Computed values

AgCuGeF6 in P-31c / r2SCAN / PDOS(EF) of silver 4d orbitals per eV per atom of Ag 0.001 / PDOS(EF) of copper 3d orbitals per eV per atom of Cu 0.82 / PDOS(EF) of germanium 4s orbitals per eV per atom of Ge 0.00 / PDOS(EF) of germanium 4p orbitals per eV per atom of Ge 0.002 / PDOS(EF) of fluorine 2p orbitals per eV per atom of F 0.007
TiPdAl2 in P4/mmm / r2SCAN / PDOS(EF) of titanium 3d orbitals per eV per atom of Ti 1.20 / PDOS(EF) of palladium 4d orbitals per eV per atom of Pd 0.23 / PDOS(EF) of aluminum 3p orbitals per eV per atom of Al 0.21
Pd2Cu5Al in Pbam / r2SCAN / PDOS(EF) of palladium 4d orbitals per eV per atom of Pd 0.17 / PDOS(EF) of copper 3d orbitals per eV per atom of Cu 0.077 / PDOS(EF) of aluminum 3p orbitals per eV per atom of Al 0.37
SrSiH in R-3m / r2SCAN / PDOS(EF) of strontium 4d orbitals per eV per atom of Sr 0.21 / PDOS(EF) of silicon 3p orbitals per eV per atom of Si 0.16 / PDOS(EF) of hydrogen 1s orbitals per eV per atom of H 0.018
CdAl3(BO3)4 in R32 / r2SCAN / PDOS(EF) of cadmium 4d orbitals per eV per atom of Cd 0.038 / PDOS(EF) of aluminum 3p orbitals per eV per atom of Al 0.003 / PDOS(EF) of boron 2p orbitals per eV per atom of B 0.005 / PDOS(EF) of oxygen 2p orbitals per eV per atom of O 0.20
V4PdPt5 in P4/mmm / r2SCAN / PDOS(EF) of vanadium 3d orbitals per eV per atom of V 1.05 / PDOS(EF) of palladium 4d orbitals per eV per atom of Pd 0.53 / PDOS(EF) of platinum 5d orbitals per eV per atom of Pt 0.28
Ca4Ag2In in P6_3/mmc / r2SCAN / PDOS(EF) of calcium 3d orbitals per eV per atom of Ca 0.62 / PDOS(EF) of silver 4d orbitals per eV per atom of Ag 0.026 / PDOS(EF) of indium 5s orbitals per eV per atom of In 0.034 / PDOS(EF) of indium 5p orbitals per eV per atom of In 0.55
Mg3HfZr3 in P6_3/m / r2SCAN / PDOS(EF) of hafnium 5d orbitals per eV per atom of Hf 1.06 / PDOS(EF) of zirconium 4d orbitals per eV per atom of Zr 0.96
La2Ir4GaSi3 in P-4m2 / r2SCAN / PDOS(EF) of lanthanum 5d orbitals per eV per atom of La 0.75 / PDOS(EF) of lanthanum 4f orbitals per eV per atom of La 0.10 / PDOS(EF) of iridium 5d orbitals per eV per atom of Ir 0.44 / PDOS(EF) of gallium 4s orbitals per eV per atom of Ga 0.042 / PDOS(EF) of gallium 4p orbitals per eV per atom of Ga 0.52 / PDOS(EF) of silicon 3p orbitals per eV per atom of Si 0.40
Sc2Ru3Si4 in C2/c / r2SCAN / PDOS(EF) of scandium 3d orbitals per eV per atom of Sc 0.61 / PDOS(EF) of ruthenium 4d orbitals per eV per atom of Ru 0.54 / PDOS(EF) of silicon 3p orbitals per eV per atom of Si 0.17
Mg8NiPt2 in Immm / r2SCAN / PDOS(EF) of nickel 3d orbitals per eV per atom of Ni 0.48 / PDOS(EF) of platinum 5d orbitals per eV per atom of Pt 0.12
Sc2V3Ge4 in Pnma / r2SCAN / PDOS(EF) of scandium 3d orbitals per eV per atom of Sc 0.33 / PDOS(EF) of vanadium 3d orbitals per eV per atom of V 0.69 / PDOS(EF) of germanium 4s orbitals per eV per atom of Ge 0.006 / PDOS(EF) of germanium 4p orbitals per eV per atom of Ge 0.096